DFT results

According to B2GP-PLYP-D3(BJ)//ωB97X-D3(BJ), the gas-phase dissociative ionization e⁻ + ZnEt(OiPr) → ZnEt + OiPr⁺ (rearranged) + 2 e⁻ (remark: not checked against measurements) has a 0 K thermochemical limit for the reaction of 9.40 eV.
According to CCSD(T)//ωB97X-D3(BJ), the gas-phase dissociative electron attachment e⁻ + GaMe2(NSi2H6) → GaMe2⁻ + NSi2H6 (remark: not checked against measurements) has a 0 K thermochemical limit for the reaction of 3.42 eV.